ordered In₀.₄Al₀.₆Sb (space group I-4m2, no. 119) by PBEsol -> m_e* 0.05 mₑ
Mg3Rh2Zn4 (space group C2/m) by BLYP -> DOS near E_F (about ±0.2 eV) 0.336 states/eV per atom
ordered Sr₀.₅Ca₀.₅AuSn (space group P-3m1, no. 164), Ba substitutional on Sr, 1 in 6 by MACE-MPA-0 (machine-learned potential) -> substitution energy 0.01 eV
Sc₄Ge₂O (space group I4/mmm, no. 139), (100) slab, 4.1 Å film by LDA -> WF 3.02 eV
Co2PdAl3 (space group P4/mmm), (110) surface, 5.9 Å film by r2SCAN -> net magnetization 0.29 Bohr magnetons per atom
MgY2Rh3 (space group P-3m1) by r2SCAN -> formation energy from the elements -0.78 eV per atom
Pb7SnS4Se4 (space group P2/m), neutral Se-on-S antisite (site 2 of 3), 32-atom cell, from the pure elements by revTPSS -> E_form -0.11 eV
SrZnBiH (space group P3m1), neutral Sr vacancy, 36-atom cell, from the pure elements by PBEsol (remark: doubtful) -> E_form 3.95 eV
LaY₃Po₄ (space group Pm-3m, no. 221) by HISS (remark: doubtful: the cell and its end members may not have kept one structure) -> energy relative to the composition-weighted average of LaPo and YPo in their Fm-3m forms 24.09 meV atom⁻¹
In₂Sn₅ (space group Immm, no. 71), (100) slab, 5.0 Å film by PBEsol -> average nearest-neighbor distance ⟨d_NN⟩ 3.112 Å, closest atom–atom distance 3.017 Å
TiMnFe₂Ir₂Al₂ (space group P-4m2, no. 115), neutral Fe on the Al site (site 2 of 2), 32-atom cell by PBEsol -> DOS near E_F (about ±0.4 eV) 0.545 states/eV per atom, spin polarization P close to the Fermi level 66.58 %, total spin moment m_s of the cell 17 μB, largest atomic spin magnetic moment 2.886 μB
CrInSe₃ (space group Cmc2₁, no. 36) by r2SCAN+rVV10 -> formation energy from the elements -0.71 eV per atom
LaBrI₂ (space group P2₁/m, no. 11), neutral missing I atom (site 2 of 2), 32-atom cell by PBEsol -> total spin moment m_s of the cell 0.994 μB, largest atomic spin magnetic moment 0.155 μB
Ni2AuSn2Sb2 (space group R-3m) by PBEsol -> formation energy from the elements -0.22 eV per atom
Be12Ti (space group I4/mmm), Hf substituting for Ti, 1 in 4 by PBEsol -> substitution energy -0.07 eV
TlGeF₂Br (space group P2₁/m, no. 11), atomically thin sheet, 1 layer by rVV10 -> formation energy from the elements -1.65 eV per atom